First-principles data

r2SCAN predicts that a nanosheet of GeBiSbS4 has an average electron effective mass of 0.17 mₑ.
r2SCAN gives BaGe3O4 (#190) an average electron effective mass of 0.53 mₑ.